{"compound": "tetragonal Ta2Se(001) on a cubic Lu2O3(100) substrate", "method": "r2SCAN+rVV10 with HSE06 band edges", "remark": "this method failed a lab check: a barrier's change between two metals on one substrate", "electron barrier [eV]": 3.37, "hole barrier [eV]": 2.35}
{"compound": "1T-TaSe2/monolayer PdS2 contact", "method": "r2SCAN+rVV10", "unrelaxed work of separation [J/m²]": 0.281, "spacing [Å]": 3.165, "work function of the contact [eV]": 4.834}
{"compound": "rhombohedral KLaO2(10-14)/orthorhombic ScAlN2(010) [wurtzite (10-10)] stack", "method": "r2SCAN+rVV10", "work of separation [J/m²]": 1.18, "shortest distance across [Å]": 2.13, "interface dipole [eV]": -1.82}
{"compound": "YGe–β-Ga2O3(001) interface", "method": "r2SCAN with HSE06 band edges", "remark": "this method failed its lab check", "electron barrier [eV]": -0.10, "hole barrier [eV]": 4.28}
{"compound": "Im-3m W(110) on I-42d CuInSe2(101)", "method": "r2SCAN+rVV10 with HSE06 band edges", "remark": "this method failed a lab check: a barrier's change between two metals on one substrate", "electron barrier [eV]": 0.00, "hole barrier [eV]": 0.74}
{"compound": "tetragonal CuMnAs(001)/tetragonal Ga2AsP(100) [zincblende (110)] stack", "method": "r2SCAN+rVV10", "shortest distance across [Å]": 2.25, "interface dipole [eV]": -0.14}
{"compound": "hexagonal WSe2(0001)/tetragonal SnF4(001) stack", "method": "r2SCAN+rVV10", "work of separation [J/m²]": 0.24, "shortest distance across [Å]": 3.09, "interface dipole [eV]": -2.00}
{"compound": "InAsP (P fraction 0.8125)/InAsP (P fraction 0.9375) heterostructure, coherently strained to (001)-oriented InP", "method": "HSE06+SOC", "electron barrier from the first layer into the second [eV]": 0.059, "hole barrier from the first layer into the second [eV]": 0.084, "theoretical first layer's gap [eV]": 1.166, "theoretical second layer's gap [eV]": 1.309}